Simulation summary

3R-NbS2 (space group R3m) was studied in r2SCAN+rVV10, where its CBM effective mass equals 3.10 m_0.
Cs3Na3CdBr8 (space group R-3m) was studied in r2SCAN+rVV10, where its CBM effective mass equals 0.48 m_0.
CdGaIO6 (space group No. 163) was studied in DFT (r2SCAN), where its CBM effective mass equals 0.33 m_0.
As2Te3O11 (space group No. 2) was studied in r2SCAN+rVV10, where its CBM effective mass equals 1.10 m_0.
RhICl2 (space group C2/m) was studied in r2SCAN+rVV10, where its CBM effective mass equals 1.80 m_0.
Within DFT (r2SCAN), NaYZn(SO4)3 (space group No. 161) is found to have a CBM effective mass of 0.55 m_0.
Within DFT (r2SCAN), NaLi3Np2S6 (space group C2/m) is found to have a CBM effective mass of 29.00 m_0.
Within DFT (r2SCAN), Sm3OSF5 (space group No. 6) is found to have a CBM effective mass of 0.68 m_0.